DFT results

1. Y-doped wurtzite GaN with Y on 33.3% of cation sites, (0001) film at -2% biaxial strain, one quasi-random Ga32Y16N48 cell, uniform polarization reversal through the layered hexagonal structure: DFT-LDA (remark: the same calculation in r2SCAN+rVV10 missed its lab check; real films switch at far lower fields) intrinsic coercive field for forward switching, from the steepest slope of the energy path 33.4 MV/cm, E_c,int from the path's maximum slope, backward direction 37.4 MV/cm
2. polar Pca2₁ HfO2 containing Al on 18.8% of cation sites together with compensating O-site vacancies on 4.69% of O sites, stress-free, one quasi-random Hf26Al6O61 cell, uniform polarization reversal with oxygen crossing the cation planes, through Pbcm: r²SCAN+rVV10 (remark: this method missed its lab check; the polar phase is strongly distorted; real films switch at far lower fields) intrinsic coercive field for forward switching, from the steepest slope of the energy path 20.4 MV/cm, E_c,int from the path's maximum slope, backward direction 20.5 MV/cm
3. wurtzite GaN with Ca on 25% of the cation sites and Ta on 12.5% of the cation sites, stress-free, one quasi-random Ga30Ca12Ta6N48 cell, uniform polarization reversal through the layered hexagonal structure: DFT-LDA (remark: the same calculation in r2SCAN+rVV10 missed its lab check; real films switch at far lower fields) intrinsic coercive field for forward switching, from the steepest slope of the energy path 18.5 MV/cm, E_c,int from the path's maximum slope, backward direction 18.8 MV/cm
4. titanium-doped Hf0.5Zr0.5O2 in the polar Pca2_1 phase, Ti on 9.38% of cation sites, stress-free, one quasi-random Zr15Hf14Ti3O64 cell, uniform polarization reversal through the tetragonal structure: DFT (PBEsol) (remark: the same calculation in r2SCAN+rVV10 missed its lab check; real films switch at far lower fields) intrinsic coercive field for forward switching, from the steepest slope of the energy path 10.9 MV/cm, E_c,int from the path's maximum slope, backward direction 14.5 MV/cm
5. polar orthorhombic (Pca21) ZrO2 with Lu on 3.12% of the cation sites and Nb on 3.12% of the cation sites, stress-free, one quasi-random Zr30LuNbO64 cell, uniform polarization reversal with oxygen crossing the cation planes, through Pbcm: DFT-LDA (remark: the same calculation in r2SCAN+rVV10 missed its lab check; real films switch at far lower fields) intrinsic coercive field for forward switching, from the steepest slope of the energy path 14.5 MV/cm, E_c,int from the path's maximum slope, backward direction 14.6 MV/cm
6. polar orthorhombic (Pca21) ZrO2, (111) film at -2% biaxial strain, uniform polarization reversal with oxygen crossing the cation planes, through Pbcm: r2SCAN meta-GGA (remark: the same calculation in r2SCAN+rVV10 missed its lab check; real films switch at far lower fields) intrinsic coercive field for forward switching, from the steepest slope of the energy path 13.6 MV/cm, E_c,int from the path's maximum slope, backward direction 13.6 MV/cm
7. germanium-doped ZrO2 in the polar Pca2_1 phase, Ge on 6.25% of cation sites, (001) film at -2% biaxial strain, one quasi-random Zr30Ge2O64 cell, uniform polarization reversal with oxygen crossing the cation planes, through Pbcm: r2SCAN meta-GGA (remark: the same calculation in r2SCAN+rVV10 missed its lab check; real films switch at far lower fields) intrinsic coercive field for forward switching, from the steepest slope of the energy path 14.7 MV/cm, E_c,int from the path's maximum slope, backward direction 14.9 MV/cm
8. Pca21-phase ZrO2 with Ce on 6.25% of cation sites, the Ce dopants taking adjacent cation planes normal to the polar phase's c axis in succession, stress-free, Zr30Ce2O64 cell, uniform polarization reversal with the polar and spacer layers swapping roles: r²SCAN+rVV10 (remark: this method missed its lab check; real films switch at far lower fields) intrinsic coercive field for forward switching, from the steepest slope of the energy path 8.2 MV/cm, E_c,int from the path's maximum slope, backward direction 8.8 MV/cm
9. cerium-doped Hf0.5Zr0.5O2 in the polar Pca2_1 phase, Ce on 6.25% of cation sites, (001) film at -2% biaxial strain, one quasi-random Hf15Zr15Ce2O64 cell, uniform polarization reversal with oxygen crossing the cation planes, through Pbcm: r²SCAN+rVV10 (remark: this method missed its lab check; real films switch at far lower fields) intrinsic coercive field for forward switching, from the steepest slope of the energy path 17.6 MV/cm, E_c,int from the path's maximum slope, backward direction 17.4 MV/cm
10. B-doped wurtzite GaN with B on 16.7% of cation sites, (0001) film at +3% biaxial strain, one quasi-random Ga40B8N48 cell, uniform polarization reversal through the layered hexagonal structure: r²SCAN+rVV10 (remark: this method missed its lab check; real films switch at far lower fields) intrinsic coercive field for forward switching, from the steepest slope of the energy path 35.3 MV/cm, E_c,int from the path's maximum slope, backward direction 35.5 MV/cm
11. polar orthorhombic (Pca21) HfO2 with In on 6.25% of the cation sites and compensating vacancies on 1.56% of the O sites, stress-free, one quasi-random Hf30In2O63 cell, uniform polarization reversal with the polar and spacer layers swapping roles: DFT (PBEsol) (remark: the same calculation in r2SCAN+rVV10 missed its lab check; another path to the same state is lower; real films switch at far lower fields) intrinsic coercive field for forward switching, from the steepest slope of the energy path 16.3 MV/cm, E_c,int from the path's maximum slope, backward direction 16.1 MV/cm
12. polar Pca2₁ ZrO2 containing Sr on 3.12% of cation sites together with compensating O-site vacancies on 1.56% of O sites, (001) film at +3% biaxial strain, one quasi-random Zr31SrO63 cell, uniform polarization reversal with oxygen crossing the cation planes, through Pbcm: DFT (PBEsol) (remark: the same calculation in r2SCAN+rVV10 missed its lab check; real films switch at far lower fields) intrinsic coercive field for forward switching, from the steepest slope of the energy path 14.1 MV/cm, E_c,int from the path's maximum slope, backward direction 14.2 MV/cm